Task: estimate the r2SCAN meta-GGA result for an O atom (bonded to 1 In and 3 Zn; 3.66 Å from the defect) at interstitial H (charge -1; as a hydroxyl; nearest metals Zn at 2.3 Å, Zn at 2.5 Å, Zn at 2.5 Å, Zn at 2.5 Å and In at 2.8 Å) in amorphous In-Zn oxide (In:Zn = 1:5) (remark: not checked against measurements; a learned potential made the glass; it may ionize in a larger cell; metals trap two of the electrons, and in HSE06 such forms are almost never as stable as charge +1; includes a lasting rearrangement of the glass; without the cell's charged background, about 0.2 eV higher per unit of positive charge; with the core hole its sign may differ).
Answer: initial-state O 1s binding energy relative to the average for oxygen in the defect-free film -0.51 eV and ΔEB(O 1s, initial state) with respect to the same site in the defect-free cell -0.24 eV

Q: What does r²SCAN on HSE06 geometries give for the Ti_{Zr}–F_{O} pair in m-ZrO2 (charge -1, spin 1, on the O site with 3 Zr at a mean 2.09 Å, about C1 symmetry, nucleus: O with 2 Zr at 1.99 to 2.07 Å and 1 Ti at 2.14 Å, 2.14 Å from the atom with the most spin)?
A: The CQ(¹⁷O) is -0.68 MHz and the spin density integrated over the atom's Voronoi cell is 0.035 electrons.

Task: estimate the HSE06 on r²SCAN geometries result for an O atom (bonded to 2 In and 2 Ga; 3.28 Å from the defect) at an O vacancy (charge 0; the missing O was bonded to 3 Ga; nearest metals Ga at 1.5 Å, Ga at 1.7 Å, Ga at 2.5 Å, Ga at 3.3 Å and Ga at 3.5 Å) in a-InGaZnO (In:Ga:Zn = 1:4:1) (remark: such values missed their lab check; a learned potential made the glass).
Answer: ¹⁷O C_Q 3.28 MHz

Q: What does r2SCAN meta-GGA give for a Zr atom (bonded to 6 O at 2.00 to 2.32 Å; 1.6 Å from the defect's centre; 5.4 Å into the amorphous ZrO2 from the electrode's outer plane) at an O vacancy (4.1 Å into the amorphous ZrO2 from the electrode's outer plane) in a stack of amorphous ZrO2 between TiN(001) electrodes with 5.2 more O per nm² (remark: one small model of the interface; includes a wider rearrangement of the stack; atoms move off their sites; a lower structure may be missing)?
A: The q_Bader(Zr) in the ground state is 2.65 e.

Q: What does DFT (PBEsol) give for Nb_2 cluster on the bare (0001) surface of θ-TaN with Ta as the outermost layer (most stable isomer lying flat on the surface)?
A: The shortest Nb-Nb internuclear distance in the cluster is 2.29 Å, the nearest-neighbour distance to surface Ta is 2.59 Å, the cluster net charge from Bader analysis is -0.13 e, the net spin magnetisation of the cluster by Hirshfeld partitioning is 0.0 μB and the cluster/support interaction energy with the isolated cluster kept at its adsorbed geometry (positive for attraction) is 9.74 eV.

Q: What does r²SCAN molecular dynamics give for the recoil ejection of AlCl from the surface of initially bare Al(111), then modified (added Cl: 4.8 per nm²) (kick along the outward normal to the group fragment of 1 Al and 1 Cl as a whole, which has 3 Al-Cl bonds to the surface and whose Al lies 2.08 Å below the highest atom, 0.83 nm² cell at 0 K, one trajectory after a recoil of 6.75 eV)?
A: The potential energy change at 12.98 fs is 1.20 eV, the potential energy change at 25.93 fs is 2.89 eV, the potential energy change at 45.68 fs is 4.47 eV, the potential energy change at 207.19 fs is 2.94 eV, the potential energy change at 225.35 fs is 3.71 eV and the potential energy change at 275.06 fs is 5.66 eV.

Task: estimate the collision-limit rate theory on CCSD(T)//ωB97X-D3(BJ) result for the gas-phase reaction MoO(NH2)Cl3 + NH3 → MoO(NH2)2Cl2 + HCl (remark: the same calculation in ωB97M-V missed its lab check on rates; no saddle was found, and the real rate may be far lower; a second search found a slower path, over a saddle).
Answer: common logarithm of an upper bound on the second-order rate coefficient in cm³ molecule⁻¹ s⁻¹ at 100 °C in the infinite-pressure limit -12.2, common logarithm of an upper bound on the second-order rate coefficient in cm³ molecule⁻¹ s⁻¹ at 200 °C in the infinite-pressure limit -11.7, common logarithm of an upper bound on the second-order rate coefficient in cm³ molecule⁻¹ s⁻¹ at 300 °C in the infinite-pressure limit -11.4 and common logarithm of an upper bound on the second-order rate coefficient in cm³ molecule⁻¹ s⁻¹ at 400 °C in the infinite-pressure limit -11.1

Q: What does ωB97X-D3(BJ) give for the gas-phase reaction between WCl5 and GeH2 yielding the insertion product W(GeH2Cl)Cl4 (remark: the bond is only partly broken in the product)?
A: The distance in the product between the formerly bonded W and Cl atoms is 2.65 Å, the residual W···Cl Mayer bond order in the product after cleavage of that bond is 0.40, the new W–Ge bond length in the product is 2.54 Å, the BO_Mayer(W–Ge) of the new bond in the product is 0.85, the new Ge–Cl bond length in the product is 2.22 Å and the BO_Mayer(Ge–Cl) of the new bond in the product is 0.80.

Task: estimate the RPBE//r²SCAN+rVV10 result for the reaction O-H* + TiCl4 → O-TiCl3* + HCl (first ligand exchange) on hydroxylated bixbyite Y2O3(111) with 3.1 bridging OH/nm² (1.94 nm² surface cell) (remark: not checked against measurements; other bonds change too).
Answer: reaction energy from separated reactants to separated products -0.55 eV and desorption energy of the gas-phase product 0.01 eV

Task: estimate the RPBE on r²SCAN geometries result for Rh migration by the vacancy mechanism in TiSi [Pnma] (on Ti's site, paired with a vacancy of Ti, axes b < c < a, rich limits set by the pure elements or spontaneous vacancies, ignoring other compounds) (remark: the same calculation in r2SCAN missed its lab check; diffusion in real samples may be far faster).
Answer: activation energy of diffusion with equilibrium vacancies, Ti-rich 5.71 eV and activation energy of diffusion with equilibrium vacancies, Si-rich 4.24 eV

Q: What does r²SCAN ΔSCF give for the Sn_{Hf}–Nb_{Hf} pair in monoclinic HfO2 [#14] (charge +1, atom: Nb with 7 O at 1.93 to 2.27 Å, part of the defect) (remark: such values missed their lab check, which had only other elements)?
A: The Nb 3d core-level shift with respect to Nb_Hf in the +1 charge state is -0.11 eV, the initial-state component of the Nb 3d XPS chemical shift, referenced to niobium substituting for hafnium in the +1 charge state is -0.12 eV and the core-hole screening contribution to the Nb 3d binding-energy shift with respect to substitutional Nb_Hf with charge +1 is 0.01 eV.

Q: What does PBEsol on r²SCAN geometries give for Fe on N's site in Nb4N3 [I4/mmm] (the lowest of the inequivalent sites) (remark: not checked against measurements)?
A: The dissolution energy of Fe with bulk Fe and N2 as reference states is 5.57 eV.

Q: What does r²SCAN on r²SCAN+rVV10 geometries give for a proton bound to O at the head-to-tail 90° domain wall on (101) in tetragonal PbTiO3 (charge +1, defect at (0, 0.5, 0.5) of the non-polar parent's cell, one defect per 89 Å² of wall) (remark: not checked against measurements; a lower bound)?
A: The domain-wall propagation barrier in the absence of the defect, at equal wall area is 0.047 eV.

Task: estimate the rev-vdW-DF2 result for dmap release from surface-bound AlH(dmap) on Al-terminated NiAl(100), with both fragments remaining adsorbed (dmap: 1-dimethylamino-2-propoxide).
Answer: r(Al···O) of the scissile bond in the transition structure 2.33 Å, magnitude of the imaginary vibrational wavenumber at the saddle point, slab kept rigid 71 cm-1, net Bader charge on the adsorbate in the activated complex -1.43 e and zero-point vibrational energy correction to the forward reaction barrier -0.08 eV

Q: What does r2SCAN meta-GGA give for an O atom (bonded to 3 In and 1 Zn; 2.97 Å from the defect) at interstitial H (charge -1; as a hydroxyl; nearest metals In at 2.4 Å, In at 2.7 Å, In at 2.7 Å, In at 2.8 Å and Zn at 2.8 Å) in amorphous In-Zn mixed oxide with a molar In-to-Zn ratio of 2:1 (remark: not checked against measurements; a learned potential made the glass; the structure isn't a minimum in HSE06; it may ionize in a larger cell; metals trap two of the electrons, and in HSE06 such forms are almost never as stable as charge +1; without the cell's charged background, about 0.2 eV higher per unit of positive charge; with the core hole its sign may differ)?
A: The initial-state O 1s binding energy relative to the average for oxygen in the defect-free film is 0.29 eV and the ΔEB(O 1s, initial state) with respect to the same site in the defect-free cell is -0.08 eV.

Q: What does RPBE + harmonic transition-state theory on rescaled rev-vdW-DF2 geometries and vibrations give for outward diffusion of N at the Mo/Si-terminated tetragonal MoSi2(110) surface (the most weakly bound atom of an adsorbed layer of 9.3 N atoms/nm² (5 per cell), with the others left on the surface, from its most stable site up to 2.15 Å deep to that on the surface) (remark: not checked against measurements; the layer reconstructs the surface, and other reconstructions may be lower; a whole plane shifted sideways, so it may depend on the slab's size)?
A: The log10 of the rate coefficient in 1/s at 200 °C is -5.6, the log10 of the rate coefficient in 1/s at 300 °C is -2.3 and the log10 of the rate coefficient in 1/s at 400 °C is 0.0.

Q: What does r2SCAN meta-GGA give for a Ga atom (bonded to 5 O; 2.91 Å from the defect) at interstitial H (charge -1; as H on metal; nearest metals Ga at 1.8 Å, In at 1.9 Å, Ga at 2.5 Å, Ga at 2.9 Å and Ga at 3.1 Å) in amorphous In-Ga mixed oxide with a molar In-to-Ga ratio of 2:1 (remark: not checked against measurements; a learned potential made the glass; usually not the lowest form at this charge; without the cell's charged background, about 0.2 eV higher per unit of positive charge; with the core hole its sign may differ)?
A: The initial-state Ga 1s binding energy relative to the average for gallium in the defect-free film is 0.39 eV and the ΔEB(Ga 1s, initial state) with respect to the same site in the defect-free cell is 0.14 eV.

Task: estimate the r²SCAN + Landauer transport result for fcc Cu Σ7 (111) twist boundary with Si (sitting substitutionally on Cu positions, solute excess counted as 2.58 solute atoms per nm²) (remark: this method missed its lab check on pure metals' clean boundaries; the solute changed the boundary's structure; may not be converged).
Answer: change in specific resistance relative to the clean grain boundary 0.066 fΩ m², ASR (area-specific resistance) 0.170 fΩ m², average probability of electron reflection 15.9 % and Landauer G/A 0.9372 ×10¹⁵ S/m²

Task: estimate the HSE06-D3(BJ)//r²SCAN+rVV10 result for the reaction O-AlEt2* + OH → O-AlEt(OH)* + Et (ligand's substitution by a radical; following O-H* + AlEt3 → O-AlEt2* + C2H6; the grafted Al is bonded to one O and one OH of the surface) on α-cristobalite SiO2(101) with 4.9 single silanols per nm² (1.63 nm² cell) (remark: not checked against measurements).
Answer: ETS − E(separated reactants) -2.54 eV, reverse barrier from the adsorbed products 0.17 eV and ΔE‡_overall, largest rise from any state to a subsequent one, desorption step included 0.33 eV

Task: estimate the r2SCAN meta-GGA result for the 12 O atoms (those within 4 Å of the defect) at an O vacancy (charge 0; the missing O was bonded to 1 In and 2 Zn; nearest metals Zn at 1.8 Å, In at 1.8 Å, Zn at 1.8 Å, In at 3.4 Å and In at 3.4 Å) in a-InGaZnO (In:Ga:Zn = 1:3:2) (remark: not checked against measurements; a learned potential made the glass).
Answer: site-averaged initial-state O 1s CLBE shift relative to the same sites without the defect 0.02 eV

Task: estimate the r²SCAN+rVV10 result for a C atom (in C2H6In; bonded to 3 H and In; one of 2 alike) of the adsorbed product of the step Ge-H* + InMe3 → Ge-InMe2* + CH4 on Ge(100)-(2×1), with one H on each dimer atom (coverage 0.78 per nm²) (remark: the product may have lower forms).
Answer: d_C-H 1.09 Å, d_C-In 2.16 Å and height z (z = 0 at the top heavy atom of the adsorbate-free surface) 2.7 Å

Task: estimate the B2GP-PLYP-D3(BJ)//ωB97X-D3(BJ) result for the gas-phase dissociative ionization e⁻ + SePh2 → SePh⁺ + Ph + 2 e⁻ (remark: not checked against measurements).
Answer: thermodynamic threshold energy at 0 K 11.36 eV

Q: What does transition-state theory on r²SCAN+rVV10 give for the reaction Si-O + HCl → Si-Cl + H-O of one molecule with one Si-O bond in amorphous SiOCN with 11% H (modelled as Si40O40N18C10H14) (at one 1.62 Å bond picked as typical, with the attacked Si bonded to 3 O and 1 N, and the leaving O to 2 Si at an angle of 120° to the bond) (remark: not checked against measurements; the glass is a bond-switching model; rough, as the saddle's unstable mode wasn't resolved; the attacked bond doesn't fully break; a higher saddle may lie on the way; no tunnelling or back reaction)?
A: The log10 of the frequency factor in s⁻¹ at 900 °C, zero-point term included is 12.1.

Q: What does rev-vdW-DF2 give for HCO* on dmpd-precovered Ru(0001) (1.3 dmpd/nm²) (1.59 nm² cell, dmpd: 2,4-dimethylpentadienyl) (remark: an adsorbed state may be short-lived)?
A: The d(C_ads–Ru_surf), shortest is 1.98 Å, the d(O_ads–Ru_surf), shortest is 2.15 Å, the intra-adsorbate C–H bond length is 1.11 Å and the intra-adsorbate C–O bond length is 1.27 Å.

Task: estimate the r²SCAN+rVV10 result for CO adsorbed on F-terminated Si(111), with one F on each top Si atom (molecularly adsorbed at 0.87 per nm²) (remark: an idealized termination).
Answer: Q_Bader(adsorbate), net 0.00 e and adsorbate-induced shift of the vacuum level 0.01 eV

Q: What does HSE06 hybrid DFT give for interstitial N in the Si4O5N2/Si(001) interface region (EF at the VBM of Si, vs. N2 molecules, 1.5 Å into the Si from interface 2, bonded to 3 Si (charge +1) and 2 Si (charge -1)) (remark: one site in one model; includes a wider rearrangement of the stack; its rebonding leaves an atom further out short of a bond; not checked against measurements)?
A: The ΔHf (q = 0) is 0.05 eV.

Q: What does DFT (PBEsol) give for the band of the rock of NH2 bonded to Si (mixed with the Si-N stretch of NH2 bonded to Si; motion of the slab's own bonds; the higher in wavenumber of 2 such; 5 modes per cell) at the reacting site before the step N-MoF5* + NH3 → N-MoF4(NH2)* + HF (earlier: MoF6 binds at N-H and loses F as HF; one surface proton had also moved) on β-Si3N4(0001) with 6.0 NH2 and 6.0 NH per nm² (1.5 nm² cell) (remark: not checked against measurements; rough, from few k-points)?
A: The total in-plane IR intensity per cell (both components added) is 720 km/mol.

Task: estimate the rev-vdW-DF2 result for MeCpH adsorbed on Al-terminated D023-ZrAl3(110) (MeCpH: 1-methylcyclopentadiene).
Answer: zero-point energy change on adsorption (ΔZPE) 0.02 eV, adsorbate net charge from Bader charge analysis -1.09 e, ΔΦ (after minus before adsorption) at one adsorbate per 1.47 nm² 0.00 eV and upper end of the adsorbate's harmonic vibrational spectrum 3101 cm-1

Q: What does TASK give for missing O atom near the interface of amorphous Al2O3 with amorphous SiO2 (0.5 Å deep in a-SiO2, measured from interface 1) (remark: one site in one model; includes a wider rearrangement of the stack; the same calculation in HSE06 missed its lab check)?
A: The (+2/0) charge transition level above the VBM of amorphous Al2O3 is 1.77 eV.

Task: estimate the LAK on r²SCAN geometries result for an O atom (bonded to 2 Ga and 1 Zn; 3.11 Å from the defect) at an O vacancy (charge 0; the missing O was bonded to 2 Ga and 1 Zn; nearest metals Ga at 1.7 Å, Zn at 1.7 Å, Ga at 2.4 Å, Ga at 3.2 Å and Ga at 3.5 Å) in amorphous Ga-Zn mixed oxide with a molar Ga-to-Zn ratio of 2:1 (remark: such values missed their lab check; a learned potential made the glass).
Answer: ¹⁷O C_Q 5.74 MHz

Q: What does harmonic transition-state theory on rev-vdW-DF2 give for *CHCHCHCHCHC → *CCHCHCHCHC + *H on the Al/Ru-terminated RuAl(110) facet (remark: this method missed its lab check on barriers)?
A: The log10 of the forward rate constant in s⁻¹ at 200 °C is 10.3, the log10 of the forward rate constant in s⁻¹ at 300 °C is 10.9, the log10 of the forward rate constant in s⁻¹ at 400 °C is 11.3 and the common logarithm of the rate constant of the back reaction in s⁻¹ per site, at 300 °C and unit coverages is 6.9.

Q: What does B3LYP-D4/C-PCM give for the second transition state in the aqueous oxidation of the Si-H bond of SiH(SiH3)2-H (a cluster model of silicon) by HO2⁻ (2 further explicit waters, etchant at 1 mol/L, multistep oxidation; at this point: H-O forms, Si-H breaks, O-O breaks and H transfer)?
A: The Si-H bond distance (bond to the leaving group) is 1.632 Å and the abs(ν_imag) is 647 cm-1.